First-principles data

interstitial B at the (103)[010] symmetric tilt grain boundary in C11b WSi$_2$, 1 solute atom per 1.00 nm² / r²SCAN (remark: not checked against measurements) / fracture-surface segregation energy, lowest over the sites of both surfaces, relative to interstitial solute in bulk WSi$_2$ (negative = attractive) -3.18 eV